DFT results

Compound	Space group	Theory	Result
ScZr2Sn	Cmcm	r2SCAN	nearest neighbours (Sc–Sn) 2.97 Å; nearest neighbours (Zr–Zr) 3.03 Å
ZnMnP2O7	P-1	r2SCAN+U	nearest neighbours (P–O) 1.50 Å; nearest neighbours (Zn–O) 1.97 Å; nearest neighbours (Mn–O) 2.01 Å